Q: What does r²SCAN give for Au_i at the core of the undissociated screw dislocation in Si (#227) (Burgers vector 1/2⟨110⟩, line along ⟨110⟩, core structure: glide set, reconstructed with a double period, one defect per 15.4 Å of line) (remark: this method missed its lab check)?
A: The dislocation binding energy for a Fermi level 0.21 eV above the valence band maximum, positive if attractive is 2.15 eV and the dislocation binding energy for a Fermi level 0.57 eV above the valence band maximum, positive if attractive is 2.34 eV.

Task: estimate the HSE06 on r2SCAN geometries result for Sc_Si at the Si core of the Lomer edge dislocation in SiC (#216) (Burgers vector 1/2⟨110⟩, line along ⟨110⟩, glide plane (001), core structure: 5/7 ring, one defect per 12.3 Å of line) (remark: the same calculation in r2SCAN missed its lab check in Si; the crystal between the cell's cores is strongly sheared).
Answer: defect–dislocation binding energy for q = -1, positive for attraction 2.22 eV and defect–dislocation binding energy for q = 0, positive for attraction 2.08 eV